Crystal; System; Theory; Remark; Result
an N vacancy near the interface of SiO2 on the polar faces of Al0.25Ga0.75N; 5.8 Å into the Al0.25Ga0.75N from interface 2, the N face, (000-1), of Al0.25Ga0.75N against SiO2, at a site bonded to 2 Al + 2 Ga; HISS; "one site in one model; includes a wider rearrangement of the stack; the same calculation in HSE06 missed its lab check"; "effective correlation energy U_eff at charge state +1 2.69 eV; effective correlation energy U_eff at charge state 0 0.12 eV"
an Al vacancy near the interface of Al2O3 on Al0.25Ga0.75N(0001); 4.1 Å into the Al0.25Ga0.75N from interface 2, the N face, (000-1), of Al0.25Ga0.75N against Al2O3, at a site bonded to 4 N; TASK; "one site in one model; the defect moves or rebonds away from this site; a broken-symmetry spin state; the same calculation in HSE06 missed its lab check"; "effective correlation energy U_eff at charge state +2 -0.51 eV; effective correlation energy U_eff at charge state +1 0.18 eV"
near-interface V_In at the cation-terminated In0.5Ga0.5As(001)/Al2O3 interface; 6.4 Å into the In0.5Ga0.5As from interface 2, the lower cation-terminated (001) face of In0.5Ga0.5As against Al2O3, at a site bonded to 4 As; DFT-HSE06; "one site in one model; this method missed its lab check"; effective correlation energy U_eff at charge state -2 0.35 eV
O_i near the SiO2/Si0.75Ge0.25(001) interface, Si0.75Ge0.25 coherently strained to Si; 1.9 Å into amorphous SiO2 from interface 1, bonded to 1 Ge + 2 Si at charge +1 and to 2 Si at charge -2; DFT-HSE06; "one site in one model; not converged with the cell's size; this method missed its lab check"; effective correlation energy U_eff at charge state -1 -0.92 eV
near-interfacial O_i defect in an a-Al2O3/a-InGa3Zn2O8 stack; z = 0.2 Å into a-InGa3Zn2O8 (z = 0 at interface 1), nearest bonded atoms 1 O at q = +2, 2 Ga and 2 Zn at q = -2; DFT-r2SCAN; "one site in one model; the defect moves or rebonds away from this site; its depth differs with its charge; the same calculation in HSE06 missed its lab check"; effective correlation energy U_eff at charge state -1 0.07 eV
O vacancy in the vicinity of the a-SiO2/a-La2O3 interface; at a depth of 6.1 Å in amorphous La2O3 from interface 1, 4-fold coordinated by La; TASK; "one site in one model; includes a wider rearrangement of the stack; not converged with the cell's size; the same calculation in HSE06 missed its lab check"; effective correlation energy U_eff at charge state 0 -0.57 eV
near-interfacial In_i defect in an a-Al2O3/a-InGaZn4O7 stack; on the amorphous InGaZn4O7 side of interface 2 at 1.6 Å, 5 O neighbours in the +3 state and 4 O + 1 Zn in the +1 state; HISS; "one site in one model; includes a wider rearrangement of the stack; the defect moves or rebonds away from this site; not converged with the cell's size; its depth differs with its charge; the same calculation in HSE06 missed its lab check"; effective correlation energy U_eff at charge state +2 -0.53 eV
missing arsenic atom near the interface of Al0.25Ga0.75As coherently grown on GaAs(001); 5.0 Å into Al0.25Ga0.75As from interface no. 1, site having 1 Al and 3 Ga atoms as bonding partners; DFT-HSE06; "one site in one model; includes a wider rearrangement of the stack; not converged with the cell's size; this method missed its lab check"; effective correlation energy U_eff at charge state -1 0.57 eV
interstitial Fe near the interface of SiO2 on Si(001) (model 2); 1.5 Å into the Si from interface 1, bonded to 4 O at charge +2, bonded to 6 Si at charge -2; DFT-r2SCAN; "one site in one model; includes a wider rearrangement of the stack; the defect moves or rebonds away from this site; a charge may be bound only by the small cell"; effective correlation energy U_eff at charge state 0 0.98 eV
near-interface V_Si in the HfO2/SiO2/Si(110) gate stack; 2.7 Å into the Si from interface 4, the lower (110) face of Si against SiO2, at a site bonded to 4 Si; HISS; "one site in one model; a nearby site is lower; a lower state of another sort isn't counted; the same calculation in HSE06 missed its lab check"; effective correlation energy U_eff at charge state -1 0.57 eV
near-interfacial O_i defect in an a-HfO2/a-In2O3 stack; 0.3 Å deep in the a-HfO2 layer measured from interface 2, with bonds to 1 Hf and 2 O when charged +2, and to 3 Hf when charged -2; HISS; "one site in one model; includes a wider rearrangement of the stack; not converged with the cell's size; its depth differs with its charge; the same calculation in HSE06 missed its lab check"; effective correlation energy U_eff at charge state -1 -0.85 eV
O vacancy in the vicinity of the a-Al2O3/a-HfO2 interface; at a depth of 5.0 Å in amorphous Al2O3 from interface 1, 3-fold coordinated by Al; DFT-r2SCAN; "one site in one model; includes a wider rearrangement of the stack; a lower state of another sort isn't counted; not converged with the cell's size; an unsure charge correction; a lower structure may be missing; the same calculation in HSE06 missed its lab check"; effective correlation energy U_eff at charge state +1 -0.52 eV